Computed values

compound; case; functional; remark; result
hydroxylated α-cristobalite SiO2(101) with 4.9 single silanols per nm²; "reaction O-AlMe(OiPr)* + O3 → O-Al(OiPr)(OOOMe)* (oxidant's insertion; following O-H* + AlMe2(OiPr) → O-AlMe(OiPr)* + CH4; the grafted Al is bonded to one O and one OH of the surface), 1.63 nm² surface cell"; transition-state theory on r2SCAN+rVV10; "not checked against measurements; a barrierless path may exist; a lower path may exist; one determinant describes ozone poorly"; "log rate (base 10, s⁻¹ per free site) with the gas at 1 Torr as the initial state, at 100 °C 4.5; log rate (base 10, s⁻¹ per free site) with the gas at 1 Torr as the initial state, at 200 °C 4.0; log rate (base 10, s⁻¹ per free site) with the gas at 1 Torr as the initial state, at 300 °C 3.7; log rate (base 10, s⁻¹ per free site) with the gas at 1 Torr as the initial state, at 400 °C 3.5; log10 of the rate constant in s⁻¹ from the adsorbed state at 100 °C 10.9; log10 of the rate constant in s⁻¹ from the adsorbed state at 200 °C 11.1"
bare Si(100), with buckled dimers (p(2×2)); etch step CH3F(g) → CH3 (on 1 Si) + F (on 1 Si) (CH3F breaking its C-F bond), 1.18 nm² cell; transition-state theory on HSE06-D3(BJ)//r2SCAN+rVV10; not checked against measurements; "lg(r/s⁻¹) per free surface site at 25 °C, starting from the gas at a pressure of 1 Torr 3.9; lg(r/s⁻¹) per free surface site at 250 °C, starting from the gas at a pressure of 1 Torr 3.0; lg(r/s⁻¹) per free surface site at 600 °C, starting from the gas at a pressure of 1 Torr 2.8; log10 of the rate constant (s⁻¹) from the adsorbed state at 25 °C 8.8; log10 of the rate constant (s⁻¹) from the adsorbed state at 250 °C 10.4; log10 of the rate constant (s⁻¹) from the adsorbed state at 600 °C 11.3"